Calculated properties

In3Al4P7 (space group R3m), +3.6% uniaxial strain along [1-100]
functional: DFT-r2SCAN
lowest zone-center optical phonon frequency (negative if imaginary): 38.49 cm^-1